Simulation summary

Calculations on CaMg2Bi2 [P6_3/mmc] with r2SCAN, of the electrons alone yield a birefringence of 0.470 and an optical refractive index of 3.337. With r2SCAN, of the electrons alone, we obtain for rhombohedral Bi2Se3 [R-3m] a birefringence of 0.950 and an optical refractive index of 3.910. Calculations on PbO [P4/nmm] with HSE06, of the electrons alone, at long wavelengths yield a birefringence of 0.071 and an optical refractive index of 2.210. In the lab, it shows a size of the birefringence of 0.13 (litharge, at 671 nm, ordinary minus extraordinary index, Li light) and a refractive index of 2.66 (litharge, at 589 nm, anisotropic crystal). With HSE06, of the electrons alone, at long wavelengths, we obtain for Cs3AlF6 [Fm-3m] a birefringence of 0.000 and an optical refractive index of 1.460. Calculations on K2O2 [Cmce] with HSE06, of the electrons alone, at long wavelengths yield a birefringence of 0.069 and an optical refractive index of 1.520. Calculations on LaRhSe [F-43m] with r2SCAN, of the electrons alone, at long wavelengths yield a birefringence of 0.000 and an optical refractive index of 3.745. Calculations on LiBe2F5 [C2/c] with r2SCAN, of the electrons alone, at long wavelengths yield a birefringence of 0.006 and an optical refractive index of 1.334. With r2SCAN, of the electrons alone, at long wavelengths, we obtain for Na2SnSe3 [Cc] a birefringence of 0.159 and an optical refractive index of 2.125. With r2SCAN, of the electrons alone, at long wavelengths, we obtain for Na2ZnTe2 [Ibam] a birefringence of 0.192 and an optical refractive index of 2.350. With r2SCAN, of the electrons alone, at long wavelengths, we obtain for KCuThSe3 [Cmcm] a birefringence of 0.504. With HSE06, of the electrons alone, at long wavelengths, we obtain for Ba2Si [Fm-3m] a birefringence of 0.000 and an optical refractive index of 3.340. With r2SCAN, of the electrons alone, at long wavelengths, we obtain for wurtzite MgTe a birefringence of 0.022 and an optical refractive index of 2.226. With r2SCAN, of the electrons alone, we obtain for BeSn2F6 [C2] a birefringence of 0.134 and an optical refractive index of 1.703. Calculations on β-PbF2 with HSE06, of the electrons alone, at long wavelengths yield a birefringence of 0.000 and an optical refractive index of 1.737. As measured, it has a refractive index of 1.7649 (cubic, single crystal, at 600 nm). Calculations on BaSr3N2Cl2 [R3m] with r2SCAN, of the electrons alone yield a birefringence of 0.120 and an optical refractive index of 2.120. With r2SCAN, of the electrons alone, at long wavelengths, we obtain for Cs2KSc3Hf2S10 [C2/m] a birefringence of 0.500 and an optical refractive index of 2.263. With r2SCAN, of the electrons alone, at long wavelengths, we obtain for vysotskite (PdS) [P42/m] a birefringence of 0.378 and an optical refractive index of 4.427. Calculations on CuGaGe2P4 [I-4] with r2SCAN, of the electrons alone, at long wavelengths yield a birefringence of 0.038 and an optical refractive index of 3.563. With r2SCAN, of the electrons alone, at long wavelengths, we obtain for PbLa2S4 [Cc] a birefringence of 0.052 and an optical refractive index of 2.931. Calculations on TaO2(ClO2) [Pc] with r2SCAN, of the electrons alone, at long wavelengths yield a birefringence of 0.062 and an optical refractive index of 2.037. With r2SCAN, of the electrons alone, we obtain for HfNI [P2_1/m] a birefringence of 0.613 and an optical refractive index of 2.289. Calculations on Pb5Bi2O4F8 [I4/mmm] with r2SCAN, of the electrons alone, at long wavelengths yield a birefringence of 0.127 and an optical refractive index of 2.073. With r2SCAN, of the electrons alone, at long wavelengths, we obtain for Cs2PtP2 [Cmcm] a birefringence of 0.832 and an optical refractive index of 2.615. Calculations on LiSrBiSe3 [Imm2] with r2SCAN, of the electrons alone, at long wavelengths yield a birefringence of 1.319 and an optical refractive index of 3.259. With HSE06, of the electrons alone, at long wavelengths, we obtain for FrLaO2 [Pna2_1] a birefringence of 0.015 and an optical refractive index of 1.760. Calculations on Li6ZnO4 [P4_2/nmc] with r2SCAN, of the electrons alone, at long wavelengths yield a birefringence of 0.038 and an optical refractive index of 1.725. Calculations on monoclinic SiAs [C2/m] with r2SCAN, of the electrons alone yield a birefringence of 0.539 and an optical refractive index of 3.080. Calculations on K2NiSe2 [Immm] with r2SCAN, of the electrons alone, at long wavelengths yield a birefringence of 0.980 and an optical refractive index of 2.393. With HSE06, of the electrons alone, at long wavelengths, we obtain for NaBCNH3 [P-3m1] a birefringence of 0.162 and an optical refractive index of 1.496. With r2SCAN, of the electrons alone, at long wavelengths, we obtain for PbBi2Te2Se2 [R-3m] a birefringence of 0.663 and an optical refractive index of 4.333. Calculations on CsAgHfS3 [Cmcm] with r2SCAN, of the electrons alone, at long wavelengths yield a birefringence of 0.623 and an optical refractive index of 2.498. Calculations on scheelite-type NaBiW2O8 [I-4] with r2SCAN, of the electrons alone, at long wavelengths yield a birefringence of 0.062 and an optical refractive index of 2.130.